First-principles data

* triclinic TiMo$_{7}$(P$_{2}$O$_{7}$)$_{8}$ [P$\bar{1}$]: r2SCAN+U ρ 3.38 g cm⁻³, decomposition energy ΔE$_{d}$ (compound minus competing phases) 5 meV per atom
* orthorhombic ScZr$_{3}$N [Pmn2$_{1}$]: DFT (r2SCAN) ρ 5.68 g cm⁻³, decomposition energy ΔE$_{d}$ (compound minus competing phases) 63 meV per atom, cohesion energy 5.99 eV per atom, electronic DOS g(E$_{F}$) 0.65 per eV per atom
* Sr16Y7Bi8TiO48 [P1]: r2SCANh ρ 6.41 g cm⁻³, decomposition energy ΔE$_{d}$ (compound minus competing phases) 23 meV per atom
* tetragonal Ca$_{8}$Bi$_{5}$Te [I$\bar{4}$]: r2SCAN+rVV10 ρ 5.66 g cm⁻³, decomposition energy ΔE$_{d}$ (compound minus competing phases) 0 meV per atom, cohesion energy 3.53 eV per atom, electronic DOS g(E$_{F}$) 0.44 per eV per atom
* CaCoSi4O10 [P4/ncc]: r2SCAN+U ρ 3.00 g cm⁻³, decomposition energy ΔE$_{d}$ (compound minus competing phases) 33 meV per atom
* InAlO2 [R-3m]: DFT (r2SCAN) ρ 6.17 g cm⁻³, decomposition energy ΔE$_{d}$ (compound minus competing phases) 66 meV per atom, cohesion energy 5.30 eV per atom, electronic DOS g(E$_{F}$) 0.00 per eV per atom
* monoclinic Mg$_{2}$In$_{2}$Te$_{5}$ [C2], ISPIN = 1: r2SCAN+rVV10 ρ 4.84 g cm⁻³, cohesion energy 3.07 eV per atom
* tetragonal Mg$_{2}$IrAg [P4/mmm]: r2SCAN+rVV10 ρ 9.01 g cm⁻³, decomposition energy ΔE$_{d}$ (compound minus competing phases) -5 meV per atom, cohesion energy 3.88 eV per atom, electronic DOS g(E$_{F}$) 0.28 per eV per atom
* triclinic CsSb$_{2}$S$_{4}$ [P$\bar{1}$]: r2SCAN+rVV10 ρ 4.24 g cm⁻³, decomposition energy ΔE$_{d}$ (compound minus competing phases) -13 meV per atom, cohesion energy 3.30 eV per atom
* orthorhombic MnGa$_{7}$Mo$_{8}$O$_{32}$ [Fmm2]: hybrid DFT (HSE06) ρ 5.97 g cm⁻³, decomposition energy ΔE$_{d}$ (compound minus competing phases) 82 meV per atom
* monoclinic Pt$_{3}$Cu$_{7}$ [C2/m]: DFT (r2SCAN) ρ 13.47 g cm⁻³, decomposition energy ΔE$_{d}$ (compound minus competing phases) 8 meV per atom, cohesion energy 4.58 eV per atom, electronic DOS g(E$_{F}$) 0.36 per eV per atom
* monoclinic Al$_{48}$SnGe$_{11}$O$_{96}$ [C2/m]: DFT (r2SCAN) ρ 4.01 g cm⁻³, decomposition energy ΔE$_{d}$ (compound minus competing phases) 19 meV per atom, cohesion energy 6.10 eV per atom
* monoclinic Sc$_{2}$HfN$_{3}$ [C2/m]: DFT (r2SCAN) ρ 7.52 g cm⁻³, decomposition energy ΔE$_{d}$ (compound minus competing phases) -3 meV per atom, cohesion energy 6.96 eV per atom, electronic DOS g(E$_{F}$) 0.17 per eV per atom
* La8Ga7SbO24 [P-1]: hybrid DFT (HSE06) ρ 7.07 g cm⁻³, decomposition energy ΔE$_{d}$ (compound minus competing phases) 88 meV per atom
* tetragonal CuHg$_{2}$GaS$_{4}$ [I$\bar{4}$2m]: r2SCAN+rVV10 ρ 6.33 g cm⁻³, decomposition energy ΔE$_{d}$ (compound minus competing phases) 37 meV per atom, cohesion energy 3.06 eV per atom
* BiAuO2 [C2/c]: DFT (r2SCAN) ρ 9.51 g cm⁻³, decomposition energy ΔE$_{d}$ (compound minus competing phases) 97 meV per atom, cohesion energy 3.62 eV per atom
* SrGaAs [P3m1]: DFT (r2SCAN) ρ 4.94 g cm⁻³, decomposition energy ΔE$_{d}$ (compound minus competing phases) 136 meV per atom, cohesion energy 3.34 eV per atom
* orthorhombic K$_{3}$Au$_{4}$ [Cmcm]: DFT (r2SCAN) ρ 7.44 g cm⁻³, decomposition energy ΔE$_{d}$ (compound minus competing phases) 22 meV per atom, cohesion energy 2.65 eV per atom, electronic DOS g(E$_{F}$) 0.23 per eV per atom
* rhombohedral GeAs$_{2}$Te$_{4}$ [R$\bar{3}$m]: r2SCAN+rVV10 ρ 6.32 g cm⁻³, decomposition energy ΔE$_{d}$ (compound minus competing phases) 22 meV per atom, cohesion energy 2.89 eV per atom; vs measured: density = 6.26 g/cm³ (trigonal, X-ray density)
* cubic AcPtAl [P2$_{1}$3]: DFT (r2SCAN) ρ 9.70 g cm⁻³, decomposition energy ΔE$_{d}$ (compound minus competing phases) -47 meV per atom, cohesion energy 5.38 eV per atom, electronic DOS g(E$_{F}$) 0.33 per eV per atom
* monoclinic LiSn$_{2}$As$_{3}$ [Cc]: DFT (r2SCAN) ρ 4.82 g cm⁻³, decomposition energy ΔE$_{d}$ (compound minus competing phases) -14 meV per atom, cohesion energy 3.03 eV per atom
* Ni2Pd [Immm]: DFT (r2SCAN) ρ 10.20 g cm⁻³, decomposition energy ΔE$_{d}$ (compound minus competing phases) 55 meV per atom, cohesion energy 4.42 eV per atom, electronic DOS g(E$_{F}$) 1.31 per eV per atom
* triclinic Ag$_{7}$Cd$_{4}$CrSi$_{4}$S$_{16}$ [P1]: r2SCANh ρ 4.41 g cm⁻³, decomposition energy ΔE$_{d}$ (compound minus competing phases) 47 meV per atom
* rhombohedral HgInPSe [R3m]: r2SCAN+rVV10 ρ 6.54 g cm⁻³, decomposition energy ΔE$_{d}$ (compound minus competing phases) 29 meV per atom, cohesion energy 2.71 eV per atom